Simulation summary

formula	space group	system	method	result
tetragonal Al2PSb	#115	-1% biaxial strain in the (110) plane	B3LYP	calculated Eg^dir 1.856 eV
tetragonal NbSi2Ti2	#127	-	rev-vdW-DF2	density of states within about 0.2 eV of the Fermi energy 0.483 states/eV per atom